* double perovskite Ba2MgUO6, N-on-O substitution, site fraction 1/18: DFT (r2SCAN) (remark: doubtful: it includes the strain energy of another functional's geometry) substitution energy 5.48 eV
* Ba2LaHfO6 (space group C2/m), Nb-on-Hf substitution, site fraction 1/4: TM (remark: doubtful: it includes the strain energy of another functional's geometry) substitution energy -0.48 eV
* Y5BSe4 (space group I4/m), Sc-on-Y substitution (next to 2 B and 4 Se), site fraction 1/15: DFT (r2SCAN) substitution energy 0.62 eV
* Ti2TaW2N5 (space group P3m1), C-on-N substitution (next to 3 Ta and 3 Ti), site fraction 1/20: DFT (PBEsol) substitution energy 2.06 eV
* InGaSTe (space group P-6m2), Bi substituting for Te, 1 in 8: DFT (LDA) (remark: doubtful: it includes the strain energy of another functional's geometry) substitution energy 0.91 eV
* TiNi2 (space group P63/mmc), Co substituting for Ni (site 1 of 2), 1 in 24: DFT (PBEsol) substitution energy 0.16 eV
* Pt4S4Se3Te (space group Pm), Bi-on-S substitution (site 3 of 4), site fraction 1/8: PET-OMat-S (machine-learned potential) (remark: doubtful: it includes the strain energy of another functional's geometry) substitution energy 0.44 eV
* Ba2CoTaO6 (space group Fm-3m), Sn-on-Ta substitution, site fraction 1/4: DFT (r2SCAN) (remark: doubtful) substitution energy 6.28 eV